Calculated properties

| formula | space group | functional | result |
|---|---|---|---|
| double perovskite Ca2LaRuO6 | - | r²SCAN | electrons per atom (filled shells, La 5d) 1.2; band centre from the valence band top (filled shells, La 5d) -2.94 eV; electrons per atom (filled shells, La 4f) 0.3; band centre from the valence band top (filled shells, La 4f) -1.84 eV; electrons per atom (filled shells, Ru 4d) 5.5; band centre from the valence band top (filled shells, Ru 4d) -3.98 eV |
| monoclinic Li2Np3PuS6 | C2/m | r²SCAN | volume 22.2 Å³/atom |